DFT results

- amorphous SiO2 with 4.1 OH per 100 Å² of surface, bis(ethylcyclopentadienyl)ruthenium adsorbed on a full inhibitor layer of butanoic acid (bound by nPrCOOH + OH* → C4H7O2* + H2O; 3.4 per nm²), 1.45 nm² cell: optB88-vdW//r2SCAN+rVV10 (remark: not checked against measurements; one patch of a glass that a learned potential made; the slab has a lower form) molecular adsorption energy (negative if bound) -1.17 eV